DFT results

SbSBr (Pnma)
functional: r2SCAN+rVV10
magnetization M: 0.00 μB/atom

Pb7HgCr8O32 (P1)
functional: r2SCAN
magnetization M: 0.00 μB/atom

cubic Dy5In2Ir2Lu3 (F-43m)
functional: r2SCAN
remark: 4f moments left out
magnetization M: 0.00 μB/atom

hexagonal B12In2Ti7 (P-6m2)
functional: r2SCAN
magnetization M: 0.00 μB/atom

hexagonal BMn6Sn2 (P-62m)
functional: r2SCAN
magnetization M: 2.19 μB/atom

BeTh4Zr2Cl12 (P-1)
functional: r2SCAN+rVV10
magnetization M: 0.00 μB/atom

L12 Co3Ti
functional: r2SCAN
magnetization M: 0.71 μB/atom

tetragonal MnRu3Si2Ti2 (P-4m2)
functional: r2SCAN
magnetization M: 0.12 μB/atom

Th3ZrO8 (Pm-3m)
functional: r2SCAN
magnetization M: 0.00 μB/atom

orthorhombic As6Ba3In2Sr6Te3 (Aem2)
functional: r2SCAN+rVV10
magnetization M: 0.00 μB/atom

MoTeO6 (P321)
functional: r2SCAN+U
magnetization M: 0.00 μB/atom

rhombohedral BaGaHfLaO6 (R3)
functional: r2SCAN
magnetization M: 0.00 μB/atom